Computed values

Formula & Symmetry & Case & Theory & DOS near E$_F$ (about ±0.2 eV) [states/eV per atom] & Mean magnitude of the group velocity on the Fermi surface [10⁵ m/s] & Spin polarization around the Fermi energy [%] & max. atomic spin moment m$_s$ [μB] & Energy relative to the unstrained structure [meV per atom] & Average of the two in-plane principal stresses (tension taken as positive) [GPa] \\
\hline
FePt$_2$Ni & P4/mmm, #123 & +3% (110) biaxial strain & PBEsol & 0.821 & 3.308 & -53.52 & 3.235 & 30.11 & 12.39 \\